Computed values

compound & space group & system & theory & remark & result \\
\hline
Hf3Ge2 & P4/mbm & Sb substituting for Hf (4-fold site), 1 in 18 & r2SCAN+SOC & doubtful: it includes the strain energy of another functional's geometry & ΔE$_{sub}$ 2.60 eV \\
Nb$_3$Se$_4$ & P6$_3$/m & substitutional Li impurity at the Nb site ($\mathrm{Li_{Nb}}$), 1 out of 12 & PET-OMat-S (machine-learned potential) & - & ΔE$_{sub}$ 0.15 eV \\
LaCu$_3$ & P6$_3$/mmc & - & GGA-PBEsol & - & average DOS within approximately ±0.4 eV of the Fermi level 0.594 states/eV per atom; maximum phonon frequency at Γ (simulation cell) 215.9 cm-1 \\
Ga4BP4Sb & R3m & (11-20) surface, 3.8 Å film & r²SCAN & - & calculated band-gap energy 1.60 eV \\